Formula & Space group & Functional & Result \\
\hline
K4PH & C2/c & r2SCAN+rVV10 shifted to the HSE06 gap & principal refractive index at 589 nm (9° from a) 2.19; n (E ∥ b, λ = 589 nm) 1.94; principal refractive index at 589 nm (axis nearly normal to the ab plane) 2.43 \\
Cr2 Li2 O7 Pa1 & Cm & r2SCAN+U & average net Bader charge per Li atom 0.90 e; average net Bader charge per Cr atom 1.96 e; average net Bader charge per Pa atom 2.96 e; average net Bader charge per O atom -1.24 e \\